Simulation summary

Compound & Space group & Case & Method & Result \\
\hline
Cl2 Cu2 S2 Sn1 & #166 & - & r2SCAN & mean atomic volume 21.3 Å³ per atom \\
B12 Mo2 Nb3 & #166 & spin-orbit: if heavy & linear response in r2SCAN & total EPC strength 0.55 \\
Na1 Si2 Zn9 & #141 & - & r2SCAN & magnetization M 0.00 μB/atom \\
Br4 Cl2 Er1 Li2 Rb1 & #5 & - & r2SCAN+rVV10 & mean atomic volume 31.0 Å³ per atom \\
Cs28HgZn7P14 & R3 & - & Boltzmann equation in r2SCAN & r2SCAN Boltzmann-equation mean phonon linewidth relative to frequency at 300 K 10.78 % \\
As1 Mn4 Te2 & #139 & - & r2SCAN & crystallographic density D_x 5.28 g cm⁻³; energy relative to competing phases 56 meV atom⁻¹; atomization energy per atom 3.35 eV per atom; DOS at the Fermi level 0.36 per eV per atom \\
tungsten sulfoselenide (WSeS) & #164 & temperature: 300 & Boltzmann equation in r2SCAN+D4 & average κ_L at 300 K (BTE, r2SCAN) 73.22 W m⁻¹ K⁻¹; smallest eigenvalue of the κ_L tensor at 300 K (r2SCAN-BTE) 0.85 W m⁻¹ K⁻¹; maximum-to-minimum directional phonon thermal conductivity ratio at 300 K from vdW-corrected r²SCAN 129.3; mean fractional phonon linewidth ⟨Γ/ω⟩ at T = 300 K from vdW-corrected r²SCAN 0.2 %; coherence fraction κ_C/(κ_P + κ_C) at 300 K from r2SCAN BTE calculations 0.00 % \\
As4 Hf3 & #220 & - & HSE06 & theoretical electronic band gap 0.00 eV \\